C3A (I4/mmm) by BSE on r2SCAN → O K-edge linear dichroism 0.96 Mb, redshift of the first oxygen K-edge peak from the conduction band onset by the Bethe-Salpeter equation 1.3 eV
stannous oxide (Cmce) by BSE on r2SCAN → O K-edge linear dichroism 0.86 Mb, redshift of the first oxygen K-edge peak from the conduction band onset by the Bethe-Salpeter equation -0.4 eV
Ca4(O2)F6 (C2/m) by BSE on r2SCAN → O K-edge linear dichroism 16.26 Mb, redshift of the first oxygen K-edge peak from the conduction band onset by the Bethe-Salpeter equation 5.7 eV
Na2(H2O2)(PF6)2 (P-1) by BSE on r2SCAN → O K-edge linear dichroism 18.17 Mb, redshift of the first oxygen K-edge peak from the conduction band onset by the Bethe-Salpeter equation 8.7 eV
nitryl hexafluoroantimonate (Cmmm) by BSE on r2SCAN → O K-edge linear dichroism 11.52 Mb, redshift of the first oxygen K-edge peak from the conduction band onset by the Bethe-Salpeter equation 8.2 eV
(S12)(CO2) (C2/m) by BSE on r2SCAN → O K-edge linear dichroism 9.31 Mb, redshift of the first oxygen K-edge peak from the conduction band onset by the Bethe-Salpeter equation 2.8 eV
MgAl3NOF12 (Cm) by BSE on r2SCAN → O K-edge linear dichroism 15.00 Mb, redshift of the first oxygen K-edge peak from the conduction band onset by the Bethe-Salpeter equation 8.1 eV
Be2NOF5 (P3) by BSE on r2SCAN → O K-edge linear dichroism 15.58 Mb, redshift of the first oxygen K-edge peak from the conduction band onset by the Bethe-Salpeter equation 7.6 eV
ScRuNOF6 (Ima2) by BSE on r2SCAN → O K-edge linear dichroism 7.54 Mb, redshift of the first oxygen K-edge peak from the conduction band onset by the Bethe-Salpeter equation 5.3 eV
(OF2)(CF4) (Cmm2) by BSE on r2SCAN → O K-edge linear dichroism 24.48 Mb, redshift of the first oxygen K-edge peak from the conduction band onset by the Bethe-Salpeter equation 10.1 eV
Ca2(O2)F2 (P-3m1) by BSE on r2SCAN → O K-edge linear dichroism 15.36 Mb, redshift of the first oxygen K-edge peak from the conduction band onset by the Bethe-Salpeter equation 5.3 eV